{"compound": "amorphous InGaZnO4 quenched at 270 K/ps", "system": "O atom (of a hydroxyl; neighbours Zn at 2.08 Å (which has 4 O), In at 2.22 Å (6 O), In at 2.25 Å (6 O); H at 0.971 Å; 0.97 Å from the defect) at interstitial H (charge +1; as a hydroxyl; nearest metals In at 2.7 Å, Zn at 2.8 Å, In at 2.8 Å, In at 3.1 Å and In at 3.1 Å), 1 eV line broadening, absolute energy scale set by the measured peak of ZnO", "method": "r2SCAN with a full core hole", "remark": "not checked against measurements; a learned potential made the glass; includes a lasting rearrangement of the glass", "peak cross-section of the O K-edge absorption (1st of 3 peaks) [Mb]": 1.23, "peak cross-section of the O K-edge absorption (2nd of 3 peaks) [Mb]": 1.16, "peak cross-section of the O K-edge absorption (3rd of 3 peaks) [Mb]": 0.38}